Calculated properties

Q: What does r²SCAN+rVV10 give for the etch step *Hf + *OH + HF(g) → *Hf-F + H2O(g) (HF turning OH into H2O; once the site has reacted with 1 HF) on bare amorphous HfO2 (1.19 nm² cell) (remark: one patch of a glass that a learned potential made)?
A: The Hf-F separation at the saddle point (bond formed in the reaction) is 2.17 angstrom, the O-H separation at the saddle point (bond formed in the reaction) is 1.18 angstrom, the F-H separation at the saddle point (bond broken in the reaction) is 1.16 angstrom, the O-Hf distance at the transition state, a bond that the reaction breaks, shorter of two is 2.13 angstrom, the O-Hf distance at the transition state, a bond that the reaction breaks, longer of two is 2.50 angstrom and the lower bound on the imaginary frequency of the transition state is 237 cm⁻¹.

Task: estimate the r²SCAN+rVV10 result for the reaction HfCl4 → HfCl3* + Cl* on a-Al2O3 with 7.2 F/nm² (slab cell with a surface area of 1.11 nm²) (remark: an unconfirmed saddle; one patch of a glass that a learned potential made; the slab has a lower form).
Answer: dTS(Hf–F) of the bond formed in the reaction 2.26 angstrom, dTS(Cl–Al) of the bond formed in the reaction 2.27 angstrom, dTS(Hf–Cl) of the bond cleaved in the reaction 3.19 angstrom and lower bound on the imaginary frequency of the transition state 56 cm⁻¹